Computed values

1. tetragonal Na2CdSnTe4 [I-4]: DFT (PBEsol) me* 0.21 m0
2. orthorhombic MnAlSi [Pnma]: r2SCAN meta-GGA (remark: doubtful) me* 1.05 m0
3. trigonal KIrSe2 [P-3m1]: DFT (PBEsol) me* 0.35 m0
4. SrAg2S2 [I41/amd]: MS-PBEl me* 0.27 m0
5. orthorhombic Al4P2AsSb [Amm2]: rSCAN me* 0.28 m0
6. tetragonal Al3SbAs2 [I-4m2]: r2SCAN meta-GGA (remark: doubtful) me* 0.34 m0
7. tetragonal Mg5STe4 [I-4m2]: LAK me* 0.27 m0
8. trigonal BaZnBiH [P3m1]: DFT (PBEsol) me* 0.04 m0
9. orthorhombic zinc diphosphide (ZnP2) [Pna21]: DFT-LDA me* 0.49 m0
10. trigonal AsSCl [P3m1]: rev-vdW-DF2 me* 0.47 m0
11. orthorhombic Cs2Li4Br3Cl3 [I222]: DFT (PBEsol) me* 0.38 m0
12. monoclinic CuAgAl2Br8 [C2]: r2SCAN+D4 me* 0.36 m0
13. monoclinic Na5LiO6 [Cm]: r2SCAN+D3(BJ) me* 1.05 m0
14. monoclinic RbLiCdO2 [C2/m]: DFT (PBEsol) me* 0.33 m0
15. rhombohedral AgNa2YCl6 [R3]: r2SCAN meta-GGA me* 1.03 m0
16. HfRuI2Br4 [C2/m]: TM (remark: doubtful) me* 0.88 m0
17. tetragonal K2NaOBr [P4/mmm]: r2SCAN meta-GGA me* 0.38 m0
18. trigonal barium metatantalate (BaTa2O6) [P-31m]: DFT (PBEsol) (remark: doubtful) me* 1.89 m0
19. Fr2CsK3Cl6 [C2/m]: r2SCAN meta-GGA me* 0.42 m0
20. Ga3AlSb3As [Cm]: TASK me* 0.06 m0
21. trigonal Al4AsP3 [P3m1]: WC me* 0.33 m0
22. rhombohedral ScIn2AlN4 [R-3m]: DFT-LDA me* 0.48 m0
23. Sr2In2Si2PN5 [P1]: DFT (PBEsol) me* 0.30 m0
24. monoclinic Cu2ZrSeS2 [Cm]: DFT (PBEsol) me* 0.84 m0